DFT results

β-Si3N4 (space group P63/m), interstitial Ti, charge 0, spin 1, about Ci symmetry, nucleus: N with 3 Si at 1.73 to 1.74 Å, 3.29 Å from the atom with the most spin, mean of 2 alike; r2SCAN on HSE06 geometries (remark: this charge is never the stable one; in a test radical the isotropic part was over 25% off the all-electron value); a_iso(¹⁴N) 3.39 MHz; ¹⁴N anisotropic hyperfine constant b (A∥ = a + 2b) 0.49 MHz
Si₂N₂O (space group Cmc2₁), V_O–V_O complex, charge +1, spin 1/2, about Cs symmetry, nucleus: N with 3 Si at 1.70 to 1.75 Å, 1.7 Å from the atom with the most spin, mean of 2 alike; HSE (remark: this charge is never the stable one); a_iso(¹⁴N) 17.3 MHz; ¹⁴N anisotropic hyperfine constant b (A∥ = a + 2b) 2.85 MHz; ¹⁴N quadrupole coupling constant e²qQ/h -2.21 MHz; η_EFG 0.28; Voronoi spin population of the atom 0.056 electrons; site-projected net spin of s character (PAW sphere) 0.006 electrons